Simulation summary

Formula & System & Theory & Remark & Result \\
\hline
clean W(110) & reaction HfCp(NMe2)3 → C11H22HfN3* + H* (by C-H scission; HfCp(NMe2)3 = (cyclopentadienyl)tris(dimethylamido)hafnium) at a full inhibitor layer of 3-hexyne (bound by hexyne → C6H9* + ½ H2; 3.4 per nm²), less one molecule per cell,, 1.48 nm² cell & r²SCAN+rVV10 & - & reacting C-H distance at the transition state 1.64 Å; reacting H-W distance at the transition state 1.86 Å; reacting C-W distance at the transition state 2.35 Å \\
clean Ru(0001) & reaction Hf(NMe2)4 → C8H23HfN4* + H* (by C-H scission; Hf(NMe2)4 = tetrakis(dimethylamido)hafnium) at a full inhibitor layer of iodoethane (bound by EtI → C2H4* + I* + ½ H2; 2.5 per nm²), less one molecule per cell,, 1.57 nm² cell & r²SCAN+rVV10 & the inhibitors move aside, over an unknown barrier & reacting C-H distance at the transition state 1.59 Å; reacting H-Ru distance at the transition state 1.74 Å; reacting C-Ru distance at the transition state 2.42 Å \\
clean Cu(111) & reaction AlMe3 → C3H8Al* + H* (by C-H scission; AlMe3 = trimethylaluminium) at a full inhibitor layer of butanethiol (bound by BuSH → C4H9S* + ½ H2; 6.1 per nm²), less one molecule per cell,, 1.48 nm² cell & r²SCAN+rVV10 & an unconfirmed saddle & reacting C-H distance at the transition state 1.59 Å; reacting H-Cu distance at the transition state 1.73 Å; reacting C-Cu distance at the transition state 2.30 Å \\
clean (100) surface of TiN & reaction Mo(C6H6)2 → C12H11Mo* + H* (by C-H scission, on the surface's metal atoms) at a full inhibitor layer of aniline (bound by aniline → C6H6N* + ½ H2; 4.5 per nm²), 1.78 nm² cell & r²SCAN+rVV10 & a spectator ligand has slipped on or left its metal & reacting C-H distance at the transition state 1.45 Å; reacting H-Ti distance at the transition state 2.53 Å; reacting C-Ti distance at the transition state 2.38 Å \\